Computed values

hybrid DFT (HSE06) predicts that Se incorporated on the N sublattice (SeN) (3-fold site) in CaN₆ (space group No. 70) (2.08% Se doping) has a theoretical largest energy gap near the Fermi level of 2.224 eV, a theoretical energy gap between occupied and unoccupied states of 2.224 eV, a net μ_spin per cell of 1 Bohr magnetons and a maximum atom-resolved spin moment of 0.201 Bohr magnetons.